Simulation summary

the Σ37 (610)[001] symmetric tilt grain boundary in CsCl-type IrAl was studied in RPBE (remark: not checked against measurements), where its ideal work of separation equals 3.42 J/m2.

the L12 Al3Sc(111) / 8.1 C atoms per nm² / L12 Al3Sc(111) junction (listed from the bottom up, close-packed rows parallel, the two leads aligned) was studied in RPBE (remark: the same calculation in r2SCAN missed its lab check; an idealized interface; a lower structure may exist), where its W_sep,min equals 1.92 J/m2.

the Σ13 (320)[001] symmetric tilt grain boundary in diamond-cubic C was studied in r²SCAN (remark: not checked against measurements), where its ideal work of separation equals 7.92 J/m2.

Zr (hcp) bicrystal with a (20-23) symmetric tilt boundary, rotation axis [1-210] was studied in RPBE (remark: not checked against measurements; the work of separation may be too high; may depend on the cell's size), where its ideal work of separation equals 2.58 J/m2.

Within r²SCAN, the Σ3 (111)[1-10] symmetric tilt grain boundary in bcc Fe (remark: not checked against measurements; r2SCAN probably overstates its magnetism; a lower structure may exist) is found to have an ideal work of separation of 4.06 J/m2.

Within RPBE, the metal-to-metal interface of fcc Ir(111) with an interfacial S dose of 6.9 × 10¹⁴ at/cm² (stack order from bottom to top, close-packed directions parallel, twin-related electrodes) (remark: the same calculation in r2SCAN missed its lab check; an idealized interface; the parted faces rebuild) is found to have a W_sep,min of 1.58 J/m2.

the Σ67 (776)[1-10] symmetric tilt grain boundary in bcc Mo was studied in PBEsol (remark: not checked against measurements), where its ideal work of separation equals 4.68 J/m2.

Within PBEsol, two CsCl-type RuAl(110) electrodes joined by 12.7 Cl atoms per nm² (lower layer first, close-packed rows parallel) (remark: the same calculation in r2SCAN missed its lab check; an idealized interface; a small or negative work is unsure) is found to have a W_sep,min of 0.02 J/m2.